Computed values

Calculations on the Al_Hf–Si_Hf center in monoclinic HfO2 (P21/c) with HSE06 (remark: the host may rearrange around Al_Hf–Si_Hf(+1)) yield a binding energy for (Al_Hf–Si_Hf)[+] from Al_Hf[0] + Si_Hf[+] (positive = bound) of 0.89 eV.